Simulation summary

r2SCAN gives a K2CdSnS4(100) slab (I-4, #82) (18.1 Å thin film) a calculated smallest direct gap of 2.285 eV.